First-principles data

Q: What does PET-OMat-S (machine-learned potential) give for Nb$_{2}$TaMo$_{2}$W$_{4}$ (C2/m)?
A: The compression modulus is 246 GPa.

Q: What does r²SCAN give for the (010) Mg$_{4}$La$_{2}$PtAg surface (Amm2) (film thickness 11.0 Å)?
A: The calculated VBM–CBM gap is 0.0 eV.

Task: estimate the PET-OMat-S (machine-learned potential) result for Ca$_{3}$HfZr$_{2}$N$_{6}$ (C2/m) (remark: without LO-TO splitting).
Answer: highest-frequency Γ mode without LO–TO splitting 598 cm-1

Q: What does DFT-LDA give for a substitutional Y impurity at the Sb site (Y$_{Sb}$) in tellurantimony (Sb$_{2}$Te$_{3}$) (1 out of 14) (remark: doubtful: it includes the strain energy of another functional's geometry)?
A: The substitution energy E$_{sub}$ is -2.9 eV.

Task: estimate the GGA-PBEsol result for a neutral La interstitial (La$_{i}$) in La$_{2}$Pt$_{3}$Zn$_{4}$In (P-4m2) (calculated in a cell of 30 atoms).
Answer: density of states N(E) averaged over approximately E$_{F}$ ± 0.4 eV 0.543 states/eV per atom

Task: estimate the HSEsol result for a substitutional Ag impurity at the In site (Ag$_{In}$) (site 1 of 2) in Pd$_{3}$InAs (P1) (1 out of 6).
Answer: density of states N(E) averaged over approximately E$_{F}$ ± 0.4 eV 0.312 states/eV per atom

Task: estimate the r²SCAN+SOC result for a substitutional Si impurity at the Ge site (Si$_{Ge}$) in Y$_{5}$Ge$_{3}$ (P6$_{3}$/mcm) (1 out of 12).
Answer: density of states N(E) averaged over approximately E$_{F}$ ± 0.4 eV 0.532 states/eV per atom

Task: estimate the HSE result for a neutral Sc-on-Pt antisite (Sc$_{Pt}$) (next to 2 Si) in Sc$_{3}$Pt$_{7}$Si$_{4}$ (P-1) (calculated in a cell of 28 atoms).
Answer: density of states N(E) averaged over approximately E$_{F}$ ± 0.4 eV 0.334 states/eV per atom

Task: estimate the HSE result for the (100) surface of BaMgAg (I4/mmm) (4.7 Å film).
Answer: calculated VBM–CBM gap 0.0 eV

Q: What does SevenNet-l3i5 (machine-learned potential) give for Al$_{5}$P$_{2}$As$_{2}$Sb (R3m)?
A: The heat of formation is -0.5 eV/atom.

Task: estimate the PET-OMat-S (machine-learned potential) result for Au$_{3}$Cu$_{8}$ (C2/m).
Answer: heat of formation 0.0 eV/atom

Task: estimate the vdW-DF3-opt2 result for the (110) MgZrNi$_{2}$Bi$_{2}$ surface (I-42d) (film thickness 4.4 Å).
Answer: conduction band minimum below the vacuum level 3.9 eV